DFT results

Formula	Space group	Case	Method	Remark	Surface energy [J/m2]
Rb2PdAgF6	I4/mmm	(100) surface, 12.2 Å film	r²SCAN	doubtful: it includes the strain energy of another functional's geometry	0.42
CeRu2Si2	I4/mmm	(100) face, 6.2 Å thick	PBEsol	-	2.30